DFT results

amorphous-phase InGaZnO4, Ga atom (bonded to 4 O; 3.44 Å from the defect) at an O vacancy (charge +2; the missing O was bonded to 1 In, 1 Ga and 2 Zn; nearest metals Zn at 1.9 Å, Ga at 2.4 Å, Zn at 2.5 Å, In at 2.6 Å and Ga at 3.4 Å); LAK on r2SCAN geometries (remark: such values missed their lab check; a learned potential made the glass; includes a lasting rearrangement of the glass); C_Q (e²qQ/h) of ⁷¹Ga 11.8 MHz